Calculated properties

## one F atom replacing one O atom in amorphous In-Ga-Zn oxide (In:Ga:Zn atomic ratio 5:1:3), nearest neighbors of the original O atom: Zn (1.99 Å), In (2.08 Å), Zn (2.12 Å), In (2.19 Å)
HSE06 (relaxed in HSE06) results
remark: a learned potential made the glass; not checked against measurements; one site in one model; one of its charges may have a lower form; may include the glass's own relaxation
transition level below conduction band (+1/-1): -0.82 eV

## interstitial O in amorphous In-Ga-Zn oxide (In:Ga:Zn = 4:1:1), at a site where it rests at charge 0 as a peroxide ion, with O bonded to Zn at 2.01 Å, In at 2.21 Å, In at 2.65 Å, and O bonded to In at 2.20 Å, In at 2.26 Å
r2SCAN results
remark: a learned potential made the glass; not checked against measurements, and a related check on crystals missed; a single hole may be bound too weakly; one site in one model; includes a lasting rearrangement of the glass
transition level below conduction band (0/-1): -0.07 eV
transition level below conduction band (-1/-2): 0.65 eV
transition level above valence band (-1/-2): 0.62 eV

## rhombohedral BTO in R3m, rhombohedral, Cu incorporated on the Ti sublattice
DD-RSH-CAM results
remark: less sure for a partly filled d or f shell; this method missed its lab check
transition level below conduction band (-2/-3): 0.70 eV

## O-vacancy defect in an a-In-Zn-O film composition of In:Zn = 1:1 (atomic), site-averaged (6 sites), O site coordinated by 1 In + 3 Zn
HSE06 results
remark: a learned potential made the glass; not checked against measurements; the RPA puts such levels lower in energy; leaves out sites that trap nothing; some of its traps are shallow in r2SCAN, and may ionise in a larger cell
transition level below conduction band (+2/0): -0.60 eV
transition level below conduction band (+2/0, after any downhill hop at each charge): -0.84 eV

## interstitial O in amorphous Ga-Zn oxide (Ga:Zn = 1:1), at a site where it rests at charge 0 as a peroxide ion, with O bonded to Ga at 1.92 Å, Ga at 1.93 Å, and O bonded to Zn at 2.04 Å, Zn at 2.13 Å
HSE06 (relaxed in HSE06) results
remark: a learned potential made the glass; not checked against measurements, and a related check on crystals missed; one site in one model; may include the glass's own relaxation; includes a lasting rearrangement of the glass; a lower form of another sort isn't counted
transition level below conduction band (-1/-2): 2.05 eV
transition level above valence band (-1/-2): 0.81 eV

## one N atom replacing one O atom in amorphous Ga-Zn oxide (Ga:Zn atomic ratio 1:2), O site originally coordinated by two Ga at 1.86 and 1.88 Å and one Zn at 1.96 Å
r2SCAN results
remark: a learned potential made the glass; not checked against measurements, and a related check on crystals missed; a single hole may be bound too weakly; one site in one model
transition level below conduction band (+1/0): 1.47 eV
transition level below conduction band (0/-1): 0.83 eV
transition level above valence band (+1/0): 0.09 eV
transition level above valence band (0/-1): 0.73 eV

## O at an interstitial site in amorphous In-Ga-Zn oxide (In:Ga:Zn = 10:1:1 at. ratio), at the position where it settles into a peroxide moiety at charge 0, one O bridging In atoms at 2.17 and 2.21 Å, the other bridging In atoms at 2.16 and 2.24 Å
HISS results
remark: a learned potential made the glass; not checked against measurements, and a related check on crystals missed; a single hole may be bound too weakly; one site in one model
transition level below conduction band (-1/-2): 1.29 eV
transition level above valence band (-1/-2): 1.66 eV

## interstitial H in amorphous In-Hf-O with an In/Hf atomic ratio of 5/1, sample #6, 155 atoms
HISS results
remark: a learned potential made the glass; not checked against measurements
transition level below conduction band (+1/-1, between each charge's most stable site, counting only the hydride at -1): -0.79 eV
transition level below conduction band (+1/-1, between each charge's most stable site): -0.51 eV

## interstitial H in amorphous In-Mg-O with an In/Mg atomic ratio of 5/1, sample #6, 145 atoms
r2SCAN results
remark: a learned potential made the glass; not checked against measurements; the RPA puts such levels lower in energy; the trap may ionise in a larger cell
transition level below conduction band (+1/-1, between each charge's most stable site): -1.19 eV

## Cl on O's site in amorphous Ga-Zn oxide (Ga:Zn = 2:1), at an O site originally bonded to Ga at 1.83 Å, Ga at 1.84 Å, Zn at 2.02 Å
DD-PBE0 results
remark: a learned potential made the glass; not checked against measurements; one site in one model; one of its charges may have a lower form; includes a lasting rearrangement of the glass
transition level below conduction band (+1/-1): 0.40 eV

## O at an interstitial site in amorphous In-Ga-Zn oxide (In:Ga:Zn = 2:1:2 at. ratio), site whose relaxed q = 0 state is a peroxy group, bonds in Å: first O to Zn 1.95 and In 2.14, second O to In 2.17 and 2.34
r2SCAN results
remark: a learned potential made the glass; not checked against measurements, and a related check on crystals missed; the RPA puts such levels lower in energy; one site in one model
transition level below conduction band (0/-2): 0.53 eV

## α-AlF3 in R-3c, interstitial Ru
HSE06 results
remark: a lower state may be missing; less sure for a partly filled d or f shell; the host's gap may be too narrow; this method missed its lab check
transition level below conduction band (-1/-2): 0.94 eV

## V_O filled by one H in amorphous In-Sc-O, In:Sc = 5:1, average over sites
DD-PBE0 results
remark: a learned potential made the glass; not checked against measurements; some of its traps are shallow in r2SCAN, and may ionise in a larger cell; leaves out sites that trap nothing; at some sites another trap is over 1 eV lower
transition level below conduction band (+1/-1): -0.53 eV
transition level below conduction band (+1/-1, after any downhill hop at each charge): -0.66 eV

## V_O in low-density a-InGaZnO₄ (5.24 g/cm³), average over sites
HSE06 results
remark: a learned potential made the glass; not checked against measurements; the RPA puts such levels lower in energy
transition level below conduction band (+2/0): 0.17 eV
transition level below conduction band (+2/0, after any downhill hop at each charge): 0.07 eV

## molybdenite (molybdenum disulphide) in P6₃/mmc, hexagonal, C interstitial
HSE06 results
remark: a lower state may be missing; this method missed its lab check
transition level below conduction band (0/-1): 0.61 eV

## H at an interstitial site in amorphous In-Hf-Zn oxide (In:Hf:Zn = 3:1:2 at. ratio), sample #3, 145 atoms
DD-PBE0 results
remark: a learned potential made the glass; not checked against measurements
transition level below conduction band (+1/-1, between each charge's most stable site, counting only the hydride at -1): -0.35 eV
transition level below conduction band (+1/-1, between each charge's most stable site): -0.03 eV